crystal & space group & system & method & remark & γ_surf [J m-2] \\
\hline
Mg2CdS3(010) surface & Cmc21, #36 & - & r²SCAN+rVV10 & - & 0.66 \\
PtGe2(001) surface & Pnnm, #58 & - & DFT (r2SCAN) & - & 1.08 \\
Tb3Ni4Si4(101) surface & Immm, #71 & spin polarization neglected & DFT (r2SCAN) & - & 1.71 \\
Tl2MoF5(010) surface & C2/c, #15 & - & r²SCAN+U & - & 0.25 \\
Co7ZnN2 & Fm-3m & (111) surface & DFT (r2SCAN) & - & 1.99 \\
GdIr2Si2 & P4/nmm & (102) surface & r²SCAN+rVV10 & - & 2.16 \\
Pb2MgUO6 & P21/c & (001) surface & DFT (r2SCAN) & - & 0.59 \\
Hf2SiAs3(001) surface & P-4m2, #115 & - & DFT (r2SCAN) & - & 0.86 \\
Mg2AuInS4(31-3) surface & Cm, #8 & - & DFT (r2SCAN) & perhaps lowered by a distortion & 0.44 \\
Sc4PtGa3 & Im-3m & (111) surface & DFT (r2SCAN) & - & 1.29 \\
cubic BAs(210) surface & F-43m, #216 & - & DFT (r2SCAN) & may be polar & 1.83 \\
D023 HfAl3(114) surface & - & - & DFT (r2SCAN) & - & 1.49 \\